Calculated properties

elementary step CH3CH2C(O)CHCCHC* + * → CH3CHC(O)CHCCHC* + H* on Ru(0001); harmonic transition-state theory on rev-vdW-DF2 (remark: this method missed its lab check on barriers); decadic logarithm of the forward rate coefficient in s⁻¹ at 200 °C 10.2; decadic logarithm of the forward rate coefficient in s⁻¹ at 300 °C 10.7; decadic logarithm of the forward rate coefficient in s⁻¹ at 400 °C 11.0; log10 kb (s⁻¹ per site, unit coverages) at 300 °C 7.9